Calculated properties

Compound, Symmetry, Functional, Remark, net magnetization [μ_B/atom]
Co3CrP2, P21/m, r²SCAN, -, 0.00
CoN3Nb2, P63/mcm, r²SCAN, -, 0.00
HgBeTe2, Pna21, r²SCAN+rVV10, -, 0.00
InMo2N3, R3m, r²SCAN, -, 0.00
As2Rb6S4Se3Te, P-1, HSE06, -, 0.00
LaNbS6Sc2, P21/c, r²SCAN+rVV10, -, 0.00
Ni3O5V, P-1, r²SCAN+U, -, 0.00
Ru2SrTe5, Pca21, r²SCAN, -, 0.00
AuF6Y, I4/m, r²SCAN, -, 0.00
MnN2Sc, P4/nmm, r²SCAN, -, 0.00
BaLaNbO5, Pna21, r²SCAN, -, 0.00
FeInMg3N4, Pbcn, r²SCAN, -, 0.00
Bi2O6Ru, C2/c, r²SCAN, -, 0.00
AgSbTe3, C2/m, HSE06+D3, -, 0.00
Pt4Si, Pmma, r²SCAN, the magnetic order is undecided, 0.04
Cu3In2Sb4, Pbca, r²SCAN+rVV10, -, 0.00